formula & symmetry & system & method & remark & result \\
\hline
lithium manganese(III) oxide (LiMnO$_{2}$) & No. 70 & -1.5% biaxial strain in the (001) plane & DFT (PBEsol) & - & largest O–ligand distance in the first coordination shell 2.346 Å; out-of-plane strain ε$_{⊥}$ for the (001) orientation 2.077 % \\
GeSi2O6 & C222 & -1% biaxial strain in the (001) plane & DFT-LDA & - & largest O–ligand distance in the first coordination shell 1.718 Å; out-of-plane strain ε$_{⊥}$ for the (001) orientation 1.240 % \\
BaSr2Sn3O6 & C2 & -3.6% biaxial strain in the (001) plane & r2SCAN meta-GGA & - & largest O–ligand distance in the first coordination shell 2.553 Å; out-of-plane strain ε$_{⊥}$ for the (001) orientation 2.088 % \\
niobium vanadium oxide Nb$_{3}$VO$_{8}$ & No. 65 & -3% uniaxial strain along [010] & r2SCAN meta-GGA & not the ground state & largest O–ligand distance in the first coordination shell 2.083 Å; mean ε$_{trans}$ 0.645 % \\
NaLi3Ta2Nb2O12 & Cm & +1.5% biaxial strain in the (001) plane & DFT (PBE) & - & largest O–ligand distance in the first coordination shell 2.486 Å; out-of-plane strain ε$_{⊥}$ for the (001) orientation -1.075 % \\
TiSiO4 & Cmmm & +4.5% uniaxial strain along [001] & DFT (PBEsol) & - & largest O–ligand distance in the first coordination shell 1.970 Å; mean ε$_{trans}$ -1.355 % \\
orthorhombic tridymite (silica) & No. 20 & +0.8% uniaxial strain along [100] & DFT (PBE) & - & largest O–ligand distance in the first coordination shell 1.626 Å; mean ε$_{trans}$ 0.091 % \\
niobium pentoxide (Nb$_{2}$O$_{5}$) & No. 25 & +3% biaxial strain in the (001) plane & DFT (PBE) & - & largest O–ligand distance in the first coordination shell 2.112 Å; out-of-plane strain ε$_{⊥}$ for the (001) orientation -1.823 % \\
monoclinic tungsten trioxide & No. 14 & -1.6% uniaxial strain along [100] & DFT (PBE) & - & largest O–ligand distance in the first coordination shell 2.014 Å; mean ε$_{trans}$ 0.447 % \\
MgZnO2 & Pmc21 & - & DFT (PBEsol) & - & largest O–ligand distance in the first coordination shell 1.987 Å \\
sinoite (disilicon dinitride oxide) & - & +1.5% biaxial strain in the (010) plane & DFT (PBE) & - & largest O–ligand distance in the first coordination shell 1.648 Å; out-of-plane strain ε$_{⊥}$ for the (010) orientation -0.743 % \\
tantalum niobium oxide TaNbO$_{5}$ & No. 31 & -1.5% uniaxial strain along [001] & r2SCAN meta-GGA & - & largest O–ligand distance in the first coordination shell 2.199 Å; mean ε$_{trans}$ 0.524 % \\
hafnium molybdenum oxide HfMoO$_{5}$ & No. 5 & at 8 GPa & DFT (PBEsol) & - & largest O–ligand distance in the first coordination shell 2.141 Å; ΔV/V -6.407 % \\
magnesium copper oxide MgCu$_{2}$O$_{3}$ & No. 59 & +1.5% biaxial strain in the (001) plane & DFT (PBEsol) & - & largest O–ligand distance in the first coordination shell 2.141 Å; out-of-plane strain ε$_{⊥}$ for the (001) orientation -1.349 % \\
tantalum pentoxide (Ta$_{2}$O$_{5}$) & No. 65 & +2% biaxial strain in the (100) plane & DFT (PBE) & - & largest O–ligand distance in the first coordination shell 2.276 Å; out-of-plane strain ε$_{⊥}$ for the (100) orientation -1.349 % \\
titanium dioxide-II & No. 60 & - & DFT (PBEsol) & - & largest O–ligand distance in the first coordination shell 2.084 Å \\